Calculated properties

crystal & system & method & remark & shift of the vacuum level from the unmodified surface (against the potential deep in the slab) [eV] \\
\hline
initially bare α-quartz SiO2(0001), closed by siloxane bridges, after replacing 4.9 O per nm² by S & 1.44 nm^2 surface supercell & RPBE//r2SCAN+rVV10 & - & 0.03 \\
(010)-oriented α-phase MoO₃ (initially adsorbate-free) with 2 Cl substituted per O removed, at 0.8 O removed per nm² & 1.29 nm^2 surface supercell & rev-vdW-DF2//r2SCAN+rVV10 & a rebuilt layer, which a real surface needn't reach; the slab may be too thin & -0.21 \\
initially bare rutile SnO2(110), after replacing 1.6 O per nm² by S & 1.29 nm^2 surface supercell & r2SCAN+rVV10 & sensitive to the slab's thickness & 0.07 \\
hydroxylated tetragonal SrTiO₃(001) surface with SrO termination in reconstructed form, carrying OH that bridge two Sr and lattice OH, after 1.7 OH per nm² were exchanged for F & 1.21 nm^2 surface supercell & rev-vdW-DF2//r2SCAN+rVV10 & - & 0.55 \\
β-Si₃N₄(101̄0) (4.5 NH₂/nm², 4.5 NH/nm²) after Cl substitution of 0.8 NH₂/nm² & 1.32 nm^2 surface supercell & r2SCAN+rVV10 & - & 0.33 \\
HCl-covered hexagonal La₂O₃(0001) (3.3 HCl per nm², starting from the bare surface) & 1.20 nm^2 surface supercell & HSE06//r2SCAN+rVV10 & a rebuilt layer, which a real surface needn't reach & 0.75 \\
HCl/Cu₂O(111) (14.5 molecules nm⁻² adsorbed on the clean surface) & 1.24 nm^2 surface supercell & rev-vdW-DF2//r2SCAN+rVV10 & a rebuilt layer, which a real surface needn't reach & 0.45 \\
Ge(100)-(2×1), with one Cl on each dimer atom, after replacing 0.8 Cl per nm² by F & 1.28 nm² cell & r2SCAN+rVV10 & this method missed its lab check on level shifts & 0.07 \\
NH₂/NH₃-terminated GaN(0001) (3:1, one ligand on every top Ga) after HCl adsorption at 5.7 nm⁻² & 1.05 nm^2 surface supercell & HSE06//r2SCAN+rVV10 & a rebuilt layer, which a real surface needn't reach; the polar slab has an unscreened field & 1.30 \\
diamond(100)-(2×1) whose dimer atoms each carry one H, with 1.0 HCl adsorbed per nm² & 1.01 nm^2 surface supercell & RPBE//r2SCAN+rVV10 & a rebuilt layer, which a real surface needn't reach; r2SCAN+rVV10 missed its lab check on level shifts & 0.35 \\
initially clean MgO(100) after S-for-O substitution at 8.5 nm⁻² & 1.41 nm^2 surface supercell & r2SCAN+rVV10 & a rebuilt layer, which a real surface needn't reach & 1.46 \\